## Ge dangling bond bonded to two Si atoms and one Ge atom near the interface between SiO2 and fully relaxed Si0.5Ge0.5(001), 0.5 Å into the Si0.5Ge0.5 from interface 2, total charge 0, reaction: Ge• + HF → Ge-F + H
HISS results
remark: one path at one site in one model; the released atom ends up bonded, not free; not checked against measurements
energy of the initial state with respect to the neutral dangling bond plus free HF: 0.00 eV
ETS − E(DB⁰) − E(HF, gas): 1.32 eV
energy of the final state with respect to the neutral dangling bond plus free HF: -0.01 eV

## near-interface Ge dangling bond backed by three O, GeO2 on Ge(001), 3.7 Å into the amorphous GeO2 from interface 2, total charge 0, reaction: Ge• + HF → Ge-F + H
DFT-HSE06 results
remark: one path at one site in one model; not checked against measurements
energy of the initial state with respect to the neutral dangling bond plus free HF: -0.35 eV
energy of the final state with respect to the neutral dangling bond plus free HF: 0.88 eV
ΔE(∞), reactants and products each at infinite separation: 0.81 eV

## a C dangling bond (backed by three C) near the interface of SiO2 on diamond(111), 0.7 Å into the diamond from interface 1, total charge 0, reaction: C• + HF → C-F + H
RPBE results
remark: one path at one site in one model; not checked against measurements
energy of the initial state with respect to the neutral dangling bond plus free HF: 0.22 eV
ETS − E(DB⁰) − E(HF, gas): 3.48 eV
energy of the final state with respect to the neutral dangling bond plus free HF: 2.71 eV
ΔE(∞), reactants and products each at infinite separation: 2.45 eV

## Ge dangling bond back-bonded to three Ge atoms near the SiO2/Ge(001) interface, 1.1 Å into the Ge from interface 2, total charge 0, reaction: Ge• + HF → Ge-F + H
LC-ωPBE results
remark: one path at one site in one model; not checked against measurements
energy of the initial state with respect to the neutral dangling bond plus free HF: -0.24 eV
energy of the final state with respect to the neutral dangling bond plus free HF: 1.30 eV
ΔE(∞), reactants and products each at infinite separation: 1.29 eV